[r²SCAN] Y2Fe17C2 (space group C2/m): G = 82 GPa, Young modulus = 208 GPa
[r²SCAN] Sc3As2S (space group Immm): elongation of the Wulff polyhedron = 1.02, flatness of the equilibrium crystal shape = 1.002, area-weighted mean surface energy from the Wulff construction = 0.70 J/m2, energy of formation of a 5 nm nanocrystal = -1.670 eV per atom, sphericity of the Wulff shape = 0.81